Computed values

Formula  Symmetry  Case  Functional  Remark  Highest optical phonon frequency at Γ [1/cm]
Pb$_{3}$S$_{4}$Sr  Cmmm  -  PET-OMat-S (machine-learned potential)  without LO-TO splitting  234
CdPb$_{2}$S$_{3}$  Immm  +1.5% (001) biaxial strain  DFT (PBEsol)  without LO-TO splitting  233
Br$_{2}$CdCl$_{2}$K$_{2}$  C2/m  -2.25% (001) biaxial strain  DFT-LDA  without LO-TO splitting  236
CMgZr$_{2}$  R3m  -  MACE-MPA-0 (machine-learned potential)  without LO-TO splitting  462